First-principles data

[r²SCAN] ScZrTaB6 (P-6m2): shear modulus G = 248 GPa, tensile modulus = 560 GPa
[r²SCAN] HfBe2 (P6/mmm), no spin: shear modulus G = 111 GPa, tensile modulus = 259 GPa
[r²SCAN] GdRuPH (P4/nmm): shear modulus G = 81 GPa, tensile modulus = 197 GPa
[GGA-PBE] LaWN3 (R3c): shear modulus G = 56.9 GPa, tensile modulus = 154 GPa